* TaZnAl (space group #129): PBEsol E_form -0.1 eV/atom
* CuAl5O8 (space group F-43m): PBEsol E_form -2.7 eV/atom
* Ti2V2C3N (space group Cmmm): PBEsol E_form -0.9 eV/atom
* Ca3Ag2Si (space group #123): r2SCAN+SOC E_form -0.3 eV/atom